First-principles data

When the reaction RuCp2 → C10H9Ru* + H* (by C-H scission; RuCp2 = bis(cyclopentadienyl)ruthenium) at a full inhibitor layer of pyridine (bound by pyridine → C5H4N* + ½ H2; 4.7 per nm²), less one molecule per cell, on bare Cu(111) (1.48 nm² cell) is calculated with optB88-vdW//r²SCAN+rVV10 (remark: not checked against measurements), the E$_{TS}$ relative to the separated reactants is 1.28 eV, the activation energy from the adsorbed state is 2.09 eV, the increase in TS energy caused by the inhibitor, relative to the uninhibited surface, each at its best site is 0.88 eV and the E(adsorbed products) − E(separated reactants) is 0.55 eV. When the reaction O-H* + Ru(dmpd)2 → O-Ru(dmpd)* + Hdmpd (Ru(dmpd)2 = bis(2,4-dimethylpentadienyl)ruthenium) at a full inhibitor layer of (dimethylamino)trimethylsilane (bound by SiMe3(NMe2) + H* → SiC3H9* + C2H7N; 0.7 per nm²) on methylated a-SiO$_2$ representing SiOCH, with surface densities of 2.8 nm⁻² for Si-CH$_3$ and 1.4 nm⁻² for OH (1.45 nm² supercell) is calculated with HSE06-D3(BJ)//r²SCAN+rVV10 (remark: not checked against measurements; one patch of a glass that a learned potential made; the slab may have a lower form), the E$_{TS}$ relative to the separated reactants is 1.04 eV, the activation energy from the adsorbed state is 1.79 eV, the increase in TS energy caused by the inhibitor, relative to the uninhibited surface, each at its best site is 0.69 eV, the E(adsorbed products) − E(separated reactants) is 0.38 eV and the reaction energy from the separated reactants to the separated products is 1.21 eV. We ran PBE0-D3(BJ) on r²SCAN+rVV10 geometries on the reaction Ga-O + H2 → Ga-H + H-O of one molecule with one Ga-O bond in a-InGaZnO$_4$ (at a representative 2.01 Å Ga–O bond, attacked Ga coordinated by 5 O, leaving O by 2 Ga and 2 Zn at 89°, 106° and 126° to the bond) (remark: barely checked against measurements; a learned potential made the glass; other bonds change too; probably about 0.2 eV too low, to judge by coupled cluster on molecules; the search is unsure in glasses with a metal; reducing the cations instead may be far more favourable) and found that its transition state energy E$_{TS}$ (referenced to the free gas and pristine glass) is 2.07 eV and its barrier height from the molecule's lowest-energy configuration adjacent to the bond is 0.26 eV. When the reaction HfCp(NMe2)3 → C11H22HfN3* + H* (by C-H scission; HfCp(NMe2)3 = (cyclopentadienyl)tris(dimethylamido)hafnium) at a full inhibitor layer of butanal (bound by butanal → C4H7O* + ½ H2; 4.0 per nm²), less one molecule per cell, on pristine W(110) (1.48 nm² supercell) is calculated with r²SCAN+rVV10 (remark: not checked against measurements), the E$_{TS}$ relative to the separated reactants is -0.51 eV, the activation energy from the adsorbed state is 0.54 eV and the increase in TS energy caused by the inhibitor, relative to the uninhibited surface, each at its best site is 2.70 eV. When the reaction Hf-O + H2O → Hf-OH + H-O of one molecule with one Hf-O bond in a-HfSiO$_4$ (single site chosen for low TS energy, bond length: 2.01 Å, attacked Hf coordination: 6 O, leaving O coordination: 1 Si + 1 Hf, bond angle at that O: 103°) is calculated with r²SCAN+rVV10 (remark: barely checked against measurements; a learned potential made the glass; other bonds change too; probably about 0.2 eV too low, to judge by coupled cluster on molecules; the search is unsure in glasses with a metal; the attacked bond doesn't fully break), the transition state energy E$_{TS}$ (referenced to the free gas and pristine glass) is -0.79 eV. We ran rev-vdW-DF2//r²SCAN+rVV10 on the reaction [C6H5N]H* + MoCp2H2 → [C6H5N]MoH(C5H5)2* + H2 (MoCp2H2 = bis(cyclopentadienyl)dihydridomolybdenum) at a full inhibitor layer of aniline (bound by aniline + OH* → C6H6N* + H2O; 4.5 per nm²) on amorphous Al$_2$O$_3$ surface with an OH density of 7.2 nm⁻² (1.11 nm² supercell) (remark: not checked against measurements; from a constrained structure, not a true saddle; one patch of a glass that a learned potential made; the slab has a lower form) and found that its E$_{TS}$ relative to the separated reactants is 5.94 eV and its activation energy from the adsorbed state is 6.38 eV. When the reaction [C2H3O2]* + HfCp2Cl2 → Cl* + [C2H3O2]Hf(C5H5)2Cl (HfCp2Cl2 = dichlorobis(cyclopentadienyl)hafnium) at a full inhibitor layer of acetic acid (bound by AcOH + NH2* → C2H3O2* + NH3; 4.3 per nm²) on amorphous Si$_3$N$_4$ with surface densities of 4.3 NH$_2$ and 4.3 NH per nm² (1.16 nm² supercell) is calculated with HSE06-D3(BJ)//r²SCAN+rVV10 (remark: not checked against measurements; from a constrained structure, not a true saddle; its edge-sharing tetrahedra may be unusually reactive; one patch of a glass that a learned potential made; the slab has a lower form), the E$_{TS}$ relative to the separated reactants is 1.76 eV and the activation energy from the adsorbed state is 2.73 eV. We ran rev-vdW-DF2//r²SCAN+rVV10 on the reaction [C2H6N]* + Mo(PhEt)2 → [C2H6N]Mo(PhEt)* + PhEt (Mo(PhEt)2 = bis(ethylbenzene)molybdenum) at a full inhibitor layer of bis(dimethylamino)dimethylsilane (bound by SiMe2(NMe2)2 → SiC4H12N* + C2H6N*; 1.1 per nm²) on bare TiN(100) (1.78 nm² cell) (remark: not checked against measurements; a structure isn't fully relaxed; from a constrained structure, not a true saddle; the true top may be higher) and found that its E$_{TS}$ relative to the separated reactants is 1.49 eV. When the reaction O-H* + Hf(NMe2)4 → O-Hf(NMe2)3* + HNMe2 (Hf(NMe2)4 = tetrakis(dimethylamido)hafnium) at a full inhibitor layer of aniline (bound by aniline + OH* → C6H6N* + H2O; 3.6 per nm²) on wurtzite CoO(0001) with 5.7 bridging OH per nm² (a model of cobalt's native oxide) (1.40 nm² cell) is calculated with optB88-vdW//r²SCAN+rVV10 (remark: not checked against measurements; this method nearly closes the oxide's gap), the E$_{TS}$ relative to the separated reactants is 0.03 eV and the activation energy from the adsorbed state is 1.06 eV. We ran optB88-vdW//r²SCAN+rVV10 on the reaction [C4H11O3P]* + Ru(chd)(CO)3 → [C4H11O3P]Ru(chd)(CO)2* + CO (Ru(chd)(CO)3 = tricarbonyl(1,3-cyclohexadiene)ruthenium) at a full inhibitor layer of butylphosphonic acid (bound by BuPO3H2 → PC4H10O3* + ½ H2; 5.7 per nm²) on pristine Ru(0001) (1.57 nm² supercell) (remark: not checked against measurements; from a constrained structure, not a true saddle; the reference layer relaxed to a lower form) and found that its E$_{TS}$ relative to the separated reactants is 7.09 eV and its activation energy from the adsorbed state is 7.73 eV. When the reaction O-H* + Hf(MeCp)2Me(OMe) → O-Hf(MeCp)2Me* + MeOH (Hf(MeCp)2Me(OMe) = methoxo(methyl)bis(methylcyclopentadienyl)hafnium) on amorphous Ta$_2$O$_5$ surface with an OH density of 4.7 nm⁻² (1.27 nm² supercell) is calculated with ωB97M-V//r²SCAN+rVV10 (remark: r2SCAN+rVV10 missed its lab check on barriers; one patch of a glass that a learned potential made; the slab has a lower form), the E$_{TS}$ relative to the separated reactants is -1.28 eV. We ran ωB97M-V//r²SCAN+rVV10 on the reaction Hf(NMe2)4 → HfC8H24N4(H)* (in which the surface's O-H bond parts, with what it took from the surface in brackets; Hf(NMe2)4 = tetrakis(dimethylamido)hafnium) at a full inhibitor layer of pivalic acid (bound by tBuCOOH + OH* → C5H9O2* + H2O; 3.3 per nm²), less one molecule per cell, on amorphous HfO$_2$ surface with an OH density of 6.7 nm⁻² (1.19 nm² supercell) (remark: not checked against measurements; an unconfirmed saddle; one patch of a glass that a learned potential made) and found that its E$_{TS}$ relative to the separated reactants is -0.31 eV, its activation energy from the adsorbed state is 0.87 eV and its increase in TS energy caused by the inhibitor, relative to the uninhibited surface, each at its best site is 2.33 eV. When the reaction MoF6 → MoF5* + F* on disordered RuO$_2$ on Ru(0001) with an OH density of 3.8 nm⁻² (ruthenium native-oxide model) (1.57 nm² supercell) is calculated with optB88-vdW//r²SCAN+rVV10 (remark: r2SCAN+rVV10 missed its lab check on barriers; a lower path may exist; a structure isn't fully relaxed; its electronic state is in doubt; one patch of a glass that a learned potential made; the saddle may be that of another motion), the E$_{TS}$ relative to the separated reactants is -0.67 eV. We ran r²SCAN+rVV10 on the reaction P-O + HCl → P-Cl + H-O of one molecule with one P-O bond in phosphosilicate glass (PSG) with P:Si = 1:8 (Si$_{32}$P$_4$O$_{74}$ model) (one site selected for a low-lying product, d(P–O) = 1.58 Å, ∠P–O–Si = 143°, attacked P with 4 O neighbors, leaving O with 1 P and 1 Si) (remark: barely checked against measurements; the glass is a bond-switching model; probably about 0.2 eV too low, to judge by coupled cluster on molecules) and found that its transition state energy E$_{TS}$ (referenced to the free gas and pristine glass) is 2.56 eV and its barrier height from the molecule's lowest-energy configuration adjacent to the bond is 2.73 eV. When the reaction O-[C3H9Si]* + Ru(EtCp)2 → O-Ru(EtCp)* + [C3H9Si]EtCp (Ru(EtCp)2 = bis(ethylcyclopentadienyl)ruthenium) at a full inhibitor layer of (dimethylamino)trimethylsilane (bound by SiMe3(NMe2) + H* → SiC3H9* + C2H7N; 3.0 per nm²), less one molecule per cell, on hydroxylated monoclinic ZrO$_2$($\bar{1}$11) facet bearing 4.5 bridging OH groups per square nanometer (1.33 nm² supercell) is calculated with HSE06-D3(BJ)//r²SCAN+rVV10 (remark: not checked against measurements; from a constrained structure, not a true saddle), the E$_{TS}$ relative to the separated reactants is 4.37 eV and the activation energy from the adsorbed state is 5.55 eV. When the reaction [C4H9S]* + MoCl5 → Cl* + [C4H9S]MoCl4* at a full inhibitor layer of butanethiol (bound by BuSH → C4H9S* + ½ H2; 5.9 per nm²), less one molecule per cell, on bare Mo(110) (1.54 nm² cell) is calculated with r²SCAN+rVV10 (remark: not checked against measurements; the top may be a constrained point on the way into the layer), the E$_{TS}$ relative to the separated reactants is -1.71 eV. When the reaction Si-O + H2O → Si-OH + H-O of one molecule with one Si-O bond in organosilicate glass (SiCOH) with CH2 as a quarter of its bridges (modelled as Si32C16O48H32) (at one 1.63 Å bond picked as typical, with the attacked Si bonded to 2 O and 2 C, and the leaving O to 2 Si at an angle of 145° to the bond) is calculated with rev-vdW-DF2 on r²SCAN+rVV10 geometries (remark: barely checked against measurements; the glass is a bond-switching model; probably about 0.2 eV too low, to judge by coupled cluster on molecules), the transition state energy E$_{TS}$ (referenced to the free gas and pristine glass) is 1.36 eV and the barrier height from the molecule's lowest-energy configuration adjacent to the bond is 1.87 eV. When the reaction Si-O + HBr → Si-Br + H-O of one molecule with one Si-O bond in organosilicate glass (SiCOH) with two methyl groups to three Si (modelled as Si27C18O45H54) (at one 1.65 Å bond picked for a low transition state, with the attacked Si bonded to 3 O and 1 C, and the leaving O to 2 Si at an angle of 127° to the bond) is calculated with rev-vdW-DF2 on r²SCAN+rVV10 geometries (remark: barely checked against measurements; the glass is a bond-switching model; probably about 0.2 eV too low, to judge by coupled cluster on molecules), the transition state energy E$_{TS}$ (referenced to the free gas and pristine glass) is 0.72 eV and the barrier height from the molecule's lowest-energy configuration adjacent to the bond is 0.78 eV. When the reaction MoCl5 → MoCl4* + Cl* at a full inhibitor layer of 3-hexyne (bound by hexyne + H* → C6H11*; 2.7 per nm²), less one molecule per cell, on amorphous MoO$_3$ with an OH density of 4.1 nm⁻², as a model of native Mo oxide (1.46 nm² supercell) is calculated with r²SCAN+rVV10 (remark: not checked against measurements; one patch of a glass that a learned potential made; the top may be a constrained point on the way into the layer), the E$_{TS}$ relative to the separated reactants is -0.58 eV, the activation energy from the adsorbed state is 0.32 eV and the increase in TS energy caused by the inhibitor, relative to the uninhibited surface, each at its best site is 0.19 eV. When the reaction Si-H + H2O → Si-OH + H2 of one molecule with one Si-H bond in amorphous SiCN:H dielectric whose H atomic fraction is 21% (represented by Si$_{46}$N$_{32}$C$_{26}$H$_{28}$) (at one Si–H bond of length 1.49 Å chosen for a low saddle-point energy, with nearest neighbours 1 H, 1 N and 2 C for the attacked atom and 1 Si for the leaving atom) is calculated with PBE0-D3(BJ) on r²SCAN+rVV10 geometries (remark: barely checked against measurements; the glass is a bond-switching model; other bonds change too; this glass's gap and easiest reactions may be those of defects; probably about 0.2 eV too low, to judge by coupled cluster on molecules), the transition state energy E$_{TS}$ (referenced to the free gas and pristine glass) is 0.93 eV and the barrier height from the molecule's lowest-energy configuration adjacent to the bond is 1.75 eV. We ran PBE0-D3(BJ) on r²SCAN+rVV10 geometries on the reaction Si-O + H2O → Si-OH + H-O of one molecule with one Si-O bond in OSG (SiCOH) with one methyl group per three Si atoms (modeled as Si$_{30}$C$_{10}$O$_{55}$H$_{30}$) (one site chosen for a low-lying TS, d(Si–O) = 1.62 Å, ∠Si–O–Si = 122°, 4 O on the attacked Si, 2 Si on the leaving O) (remark: barely checked against measurements; the glass is a bond-switching model; probably about 0.2 eV too low, to judge by coupled cluster on molecules) and found that its transition state energy E$_{TS}$ (referenced to the free gas and pristine glass) is 0.59 eV and its barrier height from the molecule's lowest-energy configuration adjacent to the bond is 0.97 eV. We ran r²SCAN+rVV10 on the reaction Mg-O + H2O → Mg-OH + H-O of one molecule with one Mg-O bond in a-MgSiO$_3$ (at one 3.04 Å bond picked as typical, with the attacked Mg bonded to 5 O, and the leaving O to 2 Si at angles of 77° and 149° to the bond) (remark: barely checked against measurements; a learned potential made the glass; other bonds change too; probably about 0.2 eV too low, to judge by coupled cluster on molecules; the search is unsure in glasses with a metal; the attacked bond doesn't fully break; counted from a lower form of the glass) and found that its transition state energy E$_{TS}$ (referenced to the free gas and pristine glass) is 0.86 eV. When the reaction Si-N + HF → Si-F + H-N of one molecule with one Si-N bond in a-Si$_4$O$_5$N$_2$ (one site chosen for a low-lying TS, d(Si–N) = 1.62 Å, ∠Si–N–Si = 142°, 4 N on the attacked Si, 2 Si on the leaving N) is calculated with r²SCAN+rVV10 (remark: barely checked against measurements; a learned potential made the glass; probably about 0.2 eV too low, to judge by coupled cluster on molecules; the attacked bond doesn't fully break), the transition state energy E$_{TS}$ (referenced to the free gas and pristine glass) is -0.33 eV and the barrier height from the molecule's lowest-energy configuration adjacent to the bond is 0.25 eV. We ran HSE06-D3(BJ)//r²SCAN+rVV10 on the reaction O-H* + HfCl4 → O-HfCl3* + HCl at a full inhibitor layer of (dimethylamino)trimethylsilane (bound by SiMe3(NMe2) + H* → SiC3H9* + C2H7N; 2.7 per nm²) on amorphous WO$_3$ with 4.1 OH/nm² (model of the native oxide on W) (1.46 nm² supercell) (remark: not checked against measurements; from a constrained structure, not a true saddle; one patch of a glass that a learned potential made; the true top may be higher) and found that its E$_{TS}$ relative to the separated reactants is 1.39 eV, its activation energy from the adsorbed state is 1.95 eV and its increase in TS energy caused by the inhibitor, relative to the uninhibited surface, each at its best site is 2.26 eV.